DFT results

Calculations on Ba$_6$Sb$_2$P (space group #14) with HSE06 yield a theoretical band gap of 0.00 eV. Calculations on Rh$_2$ZrSi (space group #63) with r2SCAN yield a minimum rhodium–silicon bond distance d$_{min}$ of 2.43 angstrom and a minimum zirconium–silicon bond distance d$_{min}$ of 2.77 angstrom. Calculations on ScRuGa$_3$ (space group #221) with r2SCAN yield an absolute value of eQV_zz/h at the ruthenium nucleus of 19.0 MHz and a Ru NQR frequency ν$_{NQR}$ (highest line) of 5.69 MHz. Calculations on Y$_3$NbAl$_8$ (space group #160) with r2SCAN yield a CIE L* of 81, an a* (CIELAB colour) of 0.00, a CIELAB b* (+ yellow, − blue) of 2 and a chroma C* of 2. With r2SCAN+rVV10, we obtain for C10H9BrN4OS (space group P-1) an average electron effective mass of 9.30 m0. Calculations on V$_5$CoRu$_6$ (space group #65) with r2SCAN with spin–orbit coupling yield a local orbital moment on Co for spin quantisation along the a axis of 0.075 μB and an orbital moment per Co atom (M ∥ c) of 0.077 μB. With r2SCAN, we obtain for LaNi$_2$Si$_2$ (space group #139) an optical absorption per unit volume of a small spherical particle in water between 400 and 700 nm of 18 μm²/μm³ and an optical absorption per unit volume of a small spherical particle in water between 700 and 1350 nm of 11 μm²/μm³. Calculations on CsNaThBr6 (space group P-31c) with r2SCAN+rVV10 yield a hole eff. mass (ab plane) of 13 m0 and an effective hole mass along the crystallographic c axis of 12 m0. With r2SCAN, we obtain for Sr2Pt2Zn3 (space group C2/m) a C44 of 51.0 GPa, a C55 of 29.1 GPa, a C66 of 25.8 GPa, a C15 of -5.1 GPa, a C25 of 8.3 GPa and a C35 of 13.0 GPa. With r2SCAN+rVV10, we obtain for C12H12HgI2N2 (space group P-1) a n(C 2p) per atom summed over filled states of 2.7, a VBM-referenced center of mass of the occupied C 2p partial DOS of -5.09 eV, a n(I 5p) per atom summed over filled states of 5.5 and a VBM-referenced center of mass of the occupied I 5p partial DOS of -0.91 eV. With r2SCAN, we obtain for Sr$_3$Rh$_3$P (space group #12) a bare Drude plasma energy of 2.08 eV, a minimum unscreened plasma energy over polarizations of 1.84 eV, a lowest plasmon frequency of 11.21 eV, a solar absorptance at zero transmittance of 53 %, a daylight transmittance of a 10 nm film of 30 % and a hyperbolic window width of 0.00 eV. With r2SCAN, we obtain for MgPdAu2 (space group P4/mmm) a bare Drude plasma energy of 5.67 eV, a minimum unscreened plasma energy over polarizations of 4.26 eV, a plasmonic figure of merit −ε′/ε″ at 633 nm of 0.81, a solar absorptance at zero transmittance of 34 %, a daylight transmittance of a 10 nm film of 31 % and a hyperbolic window width of 0.00 eV. With r2SCAN, we obtain for Sc$_2$NiPt$_2$ (space group #71) an optical absorption per unit volume of a small spherical particle in water between 400 and 700 nm of 16 μm²/μm³ and an optical absorption per unit volume of a small spherical particle in water between 700 and 1350 nm of 4.6 μm²/μm³. With r2SCAN with spin–orbit coupling, we obtain for PbGa$_2$O$_4$ (space group #40) a SOC-corrected r2SCAN band gap of 3.79 eV. Calculations on RbSb(SO4)F2 (space group Pna21) with r2SCAN yield a n(S 3p) per atom summed over filled states of 1.2, a VBM-referenced center of mass of the occupied S 3p partial DOS of -6.00 eV, a n(O 2p) per atom summed over filled states of 4.9, a VBM-referenced center of mass of the occupied O 2p partial DOS of -2.85 eV, a n(F 2p) per atom summed over filled states of 5.6 and a VBM-referenced center of mass of the occupied F 2p partial DOS of -3.35 eV. Calculations on Sr17Ge6N14 (space group P-1) with r2SCAN yield an electron mass 11° off the ab-plane normal of 0.19 m0, an electron effective mass at 19° from [110] of 0.22 m0 and an electron effective mass at 11° from the a axis of 0.24 m0. Calculations on TiCrMn$_2$ (space group #225) with r2SCAN yield a mean atoms-in-molecules (AIM) charge on Ti of 1.03 e, a mean atoms-in-molecules (AIM) charge on Cr of 0.10 e and a mean atoms-in-molecules (AIM) charge on Mn of -0.56 e. Calculations on Y$_2$MgAl (space group #225) with r2SCAN yield an imaginary part of the interband dielectric function at 3 eV of 12 and an imaginary part of the interband dielectric function at 5 eV of 4.7. With r2SCAN, we obtain for ScTi$_2$Pt$_2$In$_3$ (space group #38) an imaginary part of the interband dielectric function at 0.5 eV of 48, an imaginary part of the interband dielectric function at 0.75 eV of 42, an imaginary part of the interband dielectric function at 1 eV of 44, an imaginary part of the interband dielectric function at 1.25 eV of 42, an imaginary part of the interband dielectric function at 1.5 eV of 32 and an imaginary part of the interband dielectric function at 2 eV of 24. With r2SCAN, we obtain for TiFe$_4$Al$_3$ (space group #123) a ΔH$_f$ of -0.20 eV per atom. With r2SCAN, we obtain for LaScZn$_2$Al$_2$ (space group #164) an imaginary part of the interband dielectric function at 0.5 eV of 25, an imaginary part of the interband dielectric function at 0.75 eV of 24, an imaginary part of the interband dielectric function at 1 eV of 24, an imaginary part of the interband dielectric function at 1.25 eV of 20, an imaginary part of the interband dielectric function at 1.5 eV of 20 and an imaginary part of the interband dielectric function at 2 eV of 21. With r2SCAN+rVV10, we obtain for OsBr$_3$Cl (space group #9) a distance to the convex hull of 45 meV per atom, an atomization energy per atom of 3.17 eV per atom, a mass per unit volume of 5.76 g/cc and an E$_{form}$ (SOC) of -0.308 eV per atom. With r2SCAN, we obtain for NaScV2O7 (space group C2) an average electron effective mass of 3.10 m0. With r2SCAN, we obtain for MgRh$_4$Sn$_3$ (space group #139) a cell volume per atom of 16.3 Å³/atom. With r2SCAN, we obtain for Ca2Pt3AlSi4 (space group P-4m2) an optical absorption per unit volume of a small spherical particle in water between 400 and 700 nm of 24 μm²/μm³ and an optical absorption per unit volume of a small spherical particle in water between 700 and 1350 nm of 6.6 μm²/μm³. Calculations on Y6SbP2Te3 (space group C2/m) with r2SCAN+rVV10 yield a mean atoms-in-molecules (AIM) charge on Y of 1.73 e, a mean atoms-in-molecules (AIM) charge on Sb of -1.81 e, a mean atoms-in-molecules (AIM) charge on P of -2.13 e and a mean atoms-in-molecules (AIM) charge on Te of -1.43 e. Calculations on Ca2NI (space group P63/mmc) with r2SCAN yield a zz component of the Ca electric-field-gradient tensor in its principal axis system of 2.14 ×10²¹ V/m², an electric field gradient asymmetry η at the calcium nucleus of 0.00, an absolute value of eQV_zz/h at the calcium nucleus of 2.11 MHz, a Ca NQR frequency ν$_{NQR}$ (highest line) of 0.453 MHz, a zz component of the N electric-field-gradient tensor in its principal axis system of 0.81 ×10²¹ V/m² and an electric field gradient asymmetry η at the nitrogen nucleus of 0.00. With r2SCAN, we obtain for ScRuRhSb (space group #216) a spectral position of the reflectivity minimum of 460 nm and a reflectance R(λ$_{dip}$) of 45 %. With r2SCAN+rVV10 shifted to the HSE06 gap, we obtain for TlYSeS (space group #186) a refractive index at 589 nm (E ⊥ c) of 2.81 and a refractive index along the c axis at 589 nm of 2.93. With r2SCAN, we obtain for BaInSn$_4$ (space group #216) a N(E$_F$) of 0.43 per eV per atom. With r2SCAN+rVV10, we obtain for CsCu$_2$IBrCl (space group #11) a ΔH$_f$ of -0.98 eV per atom. Calculations on Na$_2$MgTe$_2$ (space group #72) with r2SCAN+rVV10 yield a minimum magnesium–tellurium bond distance d$_{min}$ of 2.79 angstrom and a minimum sodium–tellurium bond distance d$_{min}$ of 3.10 angstrom.